crystal; case; method; remark; effective coordination number of Ti; mean bond length of Ti [Å]; effective coordination number of O; mean bond length of O [Å]
tetragonal (P42/nmc) Hf0.5Zr0.5O2 with Al on 6.25% of the cation sites, Ti on 3.12% of the cation sites and compensating vacancies on 1.56% of the O sites; stress-free, one quasi-random Zr15Hf14Al2TiO63 cell; r2SCAN+rVV10; the tetragonal cell is distorted, and is tetragonal only on average; 5.3; 1.931; 3.2; 2.100